DFT results

1. TlIn₂I₃ [Cmcm]: r2SCAN+rVV10 crystallographic density Dx 6.12 g/cm^3, energy above the convex hull of competing phases 4 meV/atom, cohesion energy 2.59 eV atom⁻¹
2. Ca3CuAg [Pmc21]: r2SCAN+rVV10 crystallographic density Dx 3.58 g/cm^3, energy above the convex hull of competing phases 30 meV/atom, cohesion energy 2.92 eV atom⁻¹, DOS at EF 0.83 per eV per atom
3. NdAgAs₂ [P4/nmm]: DFT-r2SCAN crystallographic density Dx 7.68 g/cm^3, energy above the convex hull of competing phases 12 meV/atom, DOS at EF 0.21 per eV per atom
4. SrSn₂O₃ [Pcca]: r2SCAN+rVV10 crystallographic density Dx 4.59 g/cm^3, energy above the convex hull of competing phases 133 meV/atom, cohesion energy 4.87 eV atom⁻¹
5. LuTa₃O₉ [P2₁/m]: DFT-r2SCAN crystallographic density Dx 9.04 g/cm^3, energy above the convex hull of competing phases 3 meV/atom, cohesion energy 7.38 eV atom⁻¹
6. DyZrPd6 [Fm-3m]: DFT-r2SCAN crystallographic density Dx 11.26 g/cm^3, energy above the convex hull of competing phases 6 meV/atom, DOS at EF 0.14 per eV per atom
7. Cu₆FeTiSe₈ [P4̄2m]: DFT-r2SCAN crystallographic density Dx 5.33 g/cm^3, energy above the convex hull of competing phases -2 meV/atom, cohesion energy 3.78 eV atom⁻¹, DOS at EF 0.44 per eV per atom
8. V3WO4(AsO4)4 [P2]: r2SCAN+rVV10 crystallographic density Dx 4.94 g/cm^3, energy above the convex hull of competing phases 15 meV/atom, cohesion energy 5.19 eV atom⁻¹
9. Sr₂Pt₂Cu [Immm]: DFT-r2SCAN crystallographic density Dx 9.21 g/cm^3, energy above the convex hull of competing phases -2 meV/atom, cohesion energy 4.49 eV atom⁻¹, DOS at EF 0.31 per eV per atom
10. BaCu₂Sb₂ [P4/nmm]: r2SCAN+rVV10 crystallographic density Dx 7.27 g/cm^3, energy above the convex hull of competing phases -15 meV/atom, cohesion energy 3.77 eV atom⁻¹, DOS at EF 0.31 per eV per atom
11. beta-K₂SO₄: DFT-r2SCAN crystallographic density Dx 2.69 g/cm^3, cohesion energy 4.34 eV atom⁻¹; vs experiment: density = 2.662 g/cm³ (specific gravity)
12. FeSc₁₇Ir₆O₃₆ [P1]: DFT-r2SCAN crystallographic density Dx 6.05 g/cm^3, energy above the convex hull of competing phases 78 meV/atom, cohesion energy 6.57 eV atom⁻¹